DFT results

Crystal  Space group  System  Theory  Result
Na2AgAsS4  I-4, tetragonal  -  MACE-MPA-0 (machine-learned potential)  bulk elastic modulus 26 GPa
WPt2Cu  P4/mmm, tetragonal  -  SG4  electronic density of states near the Fermi level (within about 0.2 eV) 0.457 states/eV per atom; Fermi velocity averaged over the Fermi surface 5.516 10⁵ m/s
CsK2InCl6  R3, rhombohedral  -  r²SCAN  lattice constant a 7.718 Å; c 20.14 Å; density ρ 2.583 g cm⁻³; ⟨dNN⟩ 2.736 Å; shortest bond length from K to its first coordination sphere 3.058 Å; distance from K to its farthest first-shell neighbor 3.266 Å
AgTi  Cmme, orthorhombic  at the lattice parameters of MgTi  GGA-PBEsol  electron-phonon coupling strength λ 1.015; electronic mean free path ℓ at room temperature 4.580 nm